First-principles data

* BaMgTe2 (R-3m): HSE06 theoretical band gap 2.1 eV
* H6NaRb5 (P-62m): SevenNet-l3i5 (machine-learned potential) bulk modulus 19 GPa